First-principles data

Crystal	Space group	Theory	Result
La$_2$Pt$_6$AlSi	Pmmn	DFT (r2SCAN)	interband imaginary permittivity ε″ at 3 eV 11; interband imaginary permittivity ε″ at 5 eV 7.4
Rb$_3$CeY$_2$S$_6$	C2/m	r²SCAN+rVV10	mean atoms-in-molecules (AIM) basin volume for Rb 27.5 Å3; mean atoms-in-molecules (AIM) basin volume for Ce 20.4 Å3; mean atoms-in-molecules (AIM) basin volume for Y 14.8 Å3; mean atoms-in-molecules (AIM) basin volume for S 33.6 Å3